We ran rVV10 on CH$_{3}$Br (space group P2$_{1}$/c) (in the CH$_{3}$Cl lattice) (remark: doubtful) and found that its CBM effective mass is 2.43 m_0. We ran GLLB-SC on F$_{6}$PbRbRh (space group F$\bar{4}$3m) (external pressure of 6 GPa) (remark: doubtful: the differences between the cells may be largely numerical noise or rounding) and found that its CBM effective mass is 1.55 m_0. When Ba$_{3}$Ni$_{4}$O$_{8}$Sr (space group Imm2) is calculated with r²SCAN (remark: doubtful), the CBM effective mass is 5.35 m_0. When SrTiV2O8 (space group P-3m1) (+1.2% biaxial strain in the (11-20) plane) is calculated with r²SCAN, the CBM effective mass is 1.10 m_0.